When L12 TiPd3 in Pm-3m (-2% biaxial strain in the (001) plane) is calculated with PBEsol, the calculated band gap is 0.00 eV. We ran HSE12 on ordered Mg0.6Zn0.4S in R3m (constrained to the Cd3Zn2S5 lattice) and found that its calculated band gap is 3.68 eV.